DFT results

Crystal & Theory & Remark & Thermochemical threshold energy at 0 K [eV] \\
\hline
electron-attachment-induced fragmentation of vapor-phase PdI2 into PdI⁻ and neutral I & PBE0-D3(BJ)//ωB97X-D3(BJ) & not checked against measurements & -0.52 \\
gas-phase dissociative electron attachment e⁻ + InMe2(NCO) → InMe(NCO)⁻ + CH3 & ωB97M-V//ωB97X-D3(BJ) & not checked against measurements & 0.48 \\
the gas-phase ion-pair formation e⁻ + RuHCl2 → RuHCl⁺ + Cl⁻ + e⁻ & B2GP-PLYP-D3(BJ)//ωB97X-D3(BJ) & not checked against measurements & 8.77 \\
gas-phase dissociative ionization e⁻ + InMe2(OiPr) → InMe(OiPr)⁺ + CH3 + 2 e⁻ & CCSD(T)//ωB97X-D3(BJ) & not checked against measurements & 9.03 \\
H-atom loss on electron ionization of gaseous GeH2Cl2 (products: GeHCl2⁺ + H + 2 e⁻) & r²SCAN-D4//ωB97X-D3(BJ) & not checked against measurements & 11.54 \\
gas-phase dissociative ionization e⁻ + Al(iBu) → Al + iBu⁺ (rearranged) + 2 e⁻ & r²SCAN-D4//ωB97X-D3(BJ) & not checked against measurements & 9.01 \\
I⁻ formation from gaseous InFI by electron-induced ion-pair dissociation, leaving InF⁺ & CCSD(T)//ωB97X-D3(BJ) & not checked against measurements & 7.76 \\
Cl-atom loss on electron ionization of gaseous SnCl2 (products: SnCl⁺ + Cl + 2 e⁻) & B2GP-PLYP-D3(BJ)//ωB97X-D3(BJ) & not checked against measurements & 11.03 \\